Calculated properties

crystal, symmetry, case, theory, remark, isotropic ⁷⁵As hyperfine coupling a [MHz], axial ⁷⁵As hyperfine coupling b (A∥ = a + 2b) [MHz]
zinc-blende GaAs, F-43m, "O on As's site next to a vacancy of Ga, charge -1, spin 1/2, about Cs symmetry, nucleus: As with 4 Ga at 2.45 to 2.50 Å, 4.17 Å from the atom with the most spin, mean of 2 alike", r²SCAN on HSE06 geometries, the isotropic part lacks core polarization; in a test radical the isotropic part was over 25% off the all-electron value, 24.5, 15.7